Calculated properties

compound	symmetry	system	theory	remark	result
two-atom system of uncharged Si and Tl in free space	-	lowest electronic state found, interaction energy divided by the bare nuclear Coulomb repulsion	scalar-relativistic r²SCAN	not checked against measurements; lacks spin-orbit coupling, which matters here	ratio of the interatomic potential to the unscreened nuclear Coulomb repulsion at 1 Å 0.00834; ratio of the interatomic potential to the unscreened nuclear Coulomb repulsion at 1.1 Å 0.00585; ratio of the interatomic potential to the unscreened nuclear Coulomb repulsion at 1.2 Å 0.00413; ratio of the interatomic potential to the unscreened nuclear Coulomb repulsion at 1.3 Å 0.00293; ratio of the interatomic potential to the unscreened nuclear Coulomb repulsion at 1.4 Å 0.00206; ratio of the interatomic potential to the unscreened nuclear Coulomb repulsion at 1.5 Å 0.00142
Mo self-adatom on Mo(100)	-	-	transition-state theory on RPBE with PBEsol's prefactor	the same calculation in r2SCAN+rVV10 missed its lab check on barriers; probably depends on the cell's size; the prefactor is assumed, and may be tenfold off	per-path rate constant for adatom exchange with a surface atom at 25 °C 1.3e-14 s⁻¹; per-path rate constant for adatom exchange with a surface atom at 100 °C 2.6e-09 s⁻¹; per-path rate constant for adatom exchange with a surface atom at 250 °C 0.0029 s⁻¹; per-path rate constant for adatom exchange with a surface atom at 400 °C 6.5 s⁻¹
hydroxylated monoclinic ZrO2(-111) surface (4.5 bridging OH/nm²)	-	C atom (in C6H6N; bonded to H and 2 C, and to Zr of the surface) of the adsorbed product of the step OH* + aniline → NHPh* + H2O, adsorbed at a surface density of 0.75 × 10¹⁴ per cm²	HSE06 ΔSCF on r²SCAN+rVV10 geometries	not checked against measurements; the product may have lower forms	core-level C 1s binding-energy shift (relative to C bonded to H and 2 C in gaseous aniline, 1.39 and 1.40 Å from its heavy neighbours) -1.40 eV
the gas-phase dissociative electron attachment e⁻ + SnI4 → SnI3⁻ + I	-	-	ωB97M-V//ωB97X-D3(BJ)	not checked against measurements	thermochemical reaction threshold ΔE(0 K) -1.71 eV
aqueous reaction H3PO4 + H4O6Si2 (SMILES O[Si]1(O)O[Si](O)(O)O1) → Si(OH)2(OSi(OH)3)(OP(O)(OH)2)	-	1 M undissociated species in pure water, implicit solvent only	PBE0-D3(BJ)/SMD//B3LYP-D4	checked against only a few measurements	Gibbs free energy of reaction at 25 °C -83.4 kJ mol⁻¹
gas-phase dissociative ionization e⁻ + Si(vinyl)2 → Si(vinyl) + C2H3⁺ + 2 e⁻	-	-	ωB97M-V//ωB97X-D3(BJ)	not checked against measurements	thermochemical reaction threshold ΔE(0 K) 12.13 eV
bare Pt(111)	-	reaction Ru(dmbd)(CO)3 → C9H9O3Ru* + H* (by C-H scission; Ru(dmbd)(CO)3 = tricarbonyl(2,3-dimethylbutadiene)ruthenium), 1.07 nm² cell, gas at 10 Pa	transition-state theory on rev-vdW-DF2//r²SCAN+rVV10	this method missed its lab check on sticking probabilities; assumes that the H is carried off; its electronic state is in doubt; the adsorbed molecule has a nearly broken bond; with estimated vibrations	log10(r_net / s⁻¹) per site at 150 °C, competing reactions neglected 4.2; log10(r_net / s⁻¹) per site at 250 °C, competing reactions neglected 4.1; log10(r_net / s⁻¹) per site at 350 °C, competing reactions neglected 4.1; log10(r_net / s⁻¹) per site at 450 °C, competing reactions neglected 4.1
amorphous In2O3	-	O atom (bonded to 4 In; 3.47 Å from the defect) at an O vacancy holding two H (charge +2; as one H on metal and a hydroxyl; the missing O was bonded to 4 In; nearest metals In at 2.0 Å, In at 2.3 Å, In at 2.4 Å, In at 3.0 Å and In at 3.7 Å)	HSE06 on r²SCAN geometries	such values missed their lab check; a learned potential made the glass; the sign means little, as η is near 1	C_Q (e²qQ/h) of ¹⁷O -2.36 MHz
decomposition step of surface-bound cyclic C(CHCH3)CHCHCHCHCH to cyclic C(CHCH2)CHCHCHCHCH plus adsorbed H on Ru(10-11)	-	-	harmonic transition-state theory on optB88-vdW//rev-vdW-DF2	the same calculation in rev-vdW-DF2 missed its lab check on barriers	log10 k_f(200 °C) in s⁻¹ 8.9; log10 k_f(300 °C) in s⁻¹ 9.6; log10 k_f(400 °C) in s⁻¹ 10.1; lg(k_rev/s⁻¹) at 300 °C, site-normalised, unit coverages 5.4
gaseous Os(OH)⁺	-	cation of: hydroxoosmium	ωB97M-V//ωB97X-D3(BJ)	-	ground-state spin multiplicity (2S + 1) 5
interstitial N2 molecule in a-InGaZnO of composition In:Ga:Zn = 1:1:2	-	vs. gas-phase N2, Fermi level set to the CB edge, site by a void, relaxed structure for q = 0: N2 molecule, zero metal coordination on each N	DFT-HSE06	a learned potential made the glass; not checked against measurements; without dispersion; one site in one model	formation energy of the defect in the 0 charge state 0.67 eV
clean Mo(110) vs. a-Si3N4 bearing 4.3 NH2/nm² and 4.3 NH/nm²	-	initial uptake of MoCl5 after the inhibitor butanal (100 Pa; a full layer wherever it stays), at 10 Pa precursor	transition-state theory on optB88-vdW//r²SCAN+rVV10 (no better than guessing on published processes)	r2SCAN+rVV10 missed its lab check on sticking probabilities; first steps on ideal surfaces, not a film's selectivity; one patch of a glass that a learned potential made; the limits are for a further step that takes 1 s or no time; the slab has a lower form; this approach missed its lab check on selectivity; uptake on Mo(110) is rough; uptake on Si3N4 may be too high	minimum log10 ratio of the uptake rate on Mo(110) to that on Si3N4 at 250 °C -3.0; minimum log10 ratio of the uptake rate on Mo(110) to that on Si3N4 at 400 °C -6.4; minimum log10 ratio of the uptake rate on Mo(110) to that on Si3N4 at 550 °C -8.1; log10(uptake rate on Mo(110) / uptake rate on Si3N4) at 250 °C, upper limit 0.0; log10(uptake rate on Mo(110) / uptake rate on Si3N4) at 400 °C, upper limit -1.9; log10(uptake rate on Mo(110) / uptake rate on Si3N4) at 550 °C, upper limit -2.0
3C-SiC	F-43m	Cl_{C}, most stable configuration of each charge state	DD-r²SCAN	not checked against measurements	diagonal component of the isotropic elastic dipole tensor, P_11 = P_22 = P_33 (charge state +2, E_F at VBM, positive for lattice expansion) 15.5 eV
a-Si3N4 with 4.3 NH2/nm² and 4.3 NH/nm²	-	reaction Mo(MeCp)(CO)2(NO) → Mo(MeCp)(CO)(NO)* + CO (Mo(MeCp)(CO)2(NO) = dicarbonyl(methylcyclopentadienyl)(nitrosyl)molybdenum) at a full inhibitor layer of acetic acid (bound by AcOH + NH2* → C2H3O2* + NH3; 4.3 per nm²), surface cell area 1.16 nm², p = 10 Pa	transition-state theory on optB88-vdW//r²SCAN+rVV10	not checked against measurements; an unconfirmed saddle; its edge-sharing tetrahedra may be unusually reactive; one patch of a glass that a learned potential made; the slab has a lower form; with estimated vibrations	log10(r_net / s⁻¹) per site at 150 °C, competing reactions neglected -21.6; log10(r_net / s⁻¹) per site at 250 °C, competing reactions neglected -17.8; log10(r_net / s⁻¹) per site at 350 °C, competing reactions neglected -15.2
aqueous conversion of [PbCl2(H2O)] (trigonal pyramidal, singlet) to [PbCl2(H2O)3] (square pyramidal, singlet)	-	balancing H2O in the liquid state	ωB97M-V/SMD//B3LYP-D4 with 12 explicit outer waters and a learned potential's vibrations	not checked against measurements; unsure by about 10 kJ/mol	ΔG° at 25 °C 1.0 kJ mol⁻¹
gaseous MoCp2Me2⁻	-	doublet, anion of: bis(cyclopentadienyl)dimethylmolybdenum	ωB97M-V//ωB97X-D3(BJ)	-	ΔE_elec (quartet − doublet) 0.20 eV